DFT results

Task: estimate the r2SCAN result for orthorhombic InAu$_{4}$Sr$_{3}$ (Immm).
Answer: interband contribution to ε$_{2}$ at 3 eV 4.8 and interband contribution to ε$_{2}$ at 5 eV 4.2

Q: What does r2SCAN give for rhombohedral Ti$_{2}$CdMgO$_{6}$ (R3)?
A: The mean atoms-in-molecules (AIM) basin volume for Mg is 4.8 Å3, the mean atoms-in-molecules (AIM) basin volume for Cd is 13.7 Å3, the mean atoms-in-molecules (AIM) basin volume for Ti is 7.0 Å3 and the mean atoms-in-molecules (AIM) basin volume for O is 12.9 Å3.

Task: estimate the r2SCAN result for Ba2Fe2OSe2F2 (I4/mmm).
Answer: antiferromagnetic ordering temperature 93 K, mean-field critical temperature 267 K, θ$_{CW}$ -130 K, magnon bandwidth W 45 meV and maximum magnon velocity v$_{max}$ 15 km s⁻¹

Q: What does r2SCAN give for orthorhombic In$_{4}$Ni$_{2}$YCa (Amm2)?
A: The interband contribution to ε$_{2}$ at 0.5 eV is 51, the interband contribution to ε$_{2}$ at 0.75 eV is 36, the interband contribution to ε$_{2}$ at 1 eV is 26, the interband contribution to ε$_{2}$ at 1.25 eV is 21, the interband contribution to ε$_{2}$ at 1.5 eV is 22 and the interband contribution to ε$_{2}$ at 2 eV is 19.

Task: estimate the r2SCAN result for monoclinic Pt$_{2}$IrB$_{2}$ (C2/m).
Answer: optical absorption per unit volume of a small spherical particle in water between 400 and 700 nm 14 μm²/μm³ and optical absorption per unit volume of a small spherical particle in water between 700 and 1350 nm 4.8 μm²/μm³

Task: estimate the r2SCAN+U result for trigonal VInF$_{6}$ (P$\bar{3}$1c).
Answer: μ_0M_s 0.22 T

Task: estimate the r2SCAN result for tetragonal GaCu$_{4}$Th$_{2}$Si$_{3}$ (P$\bar{4}$m2).
Answer: DOS at the Fermi level (SOC included) 0.26 per eV per atom

Q: What does r2SCAN+rVV10 give for monoclinic RbCsSiTe$_{2}$S (C2/m)?
A: The tellurium 5s band centre (filled states only, valence band top at zero) is -9.84 eV, the electron occupation of the 5p subshell per tellurium atom is 4.8, the tellurium 5p band centre (filled states only, valence band top at zero) is -1.03 eV, the electron occupation of the 3p subshell per sulfur atom is 4.7 and the sulfur 3p band centre (filled states only, valence band top at zero) is -3.26 eV.

Q: What does r2SCAN give for tetragonal AlZnIr$_{2}$Ni$_{2}$Hf$_{2}$ (P$\bar{4}$m2)?
A: The minimum hafnium–iridium bond distance d$_{min}$ is 2.66 Å, the minimum iridium–aluminum bond distance d$_{min}$ is 2.66 Å, the minimum hafnium–nickel bond distance d$_{min}$ is 2.68 Å and the minimum nickel–zinc bond distance d$_{min}$ is 2.68 Å.

Task: estimate the r2SCAN+rVV10 shifted to the HSE06 gap result for orthorhombic BiLa$_{2}$As$_{3}$ (Imm2).
Answer: refractive index extrapolated to infinite wavelength 4.68, high-frequency dielectric constant 21.9, index of refraction n for 589 nm light 4.47, optical birefringence (λ → ∞) 1.344, birefringence at 589 nm 1.383 and energy at which direct absorption first reaches 1 per micrometre 0.63 eV

Task: estimate the r2SCAN result for monoclinic PdRb$_{2}$CsF$_{6}$ (P2$_{1}$/c).
Answer: minimum palladium–fluorine bond distance d$_{min}$ 1.96 Å, minimum rubidium–fluorine bond distance d$_{min}$ 2.77 Å and minimum cesium–fluorine bond distance d$_{min}$ 2.86 Å

Task: estimate the r2SCAN result for cubic Zr$_{5}$Mg$_{24}$ (I$\bar{4}$3m).
Answer: mean Bader effective charge Q$_{B}$ of Zr -2.04 e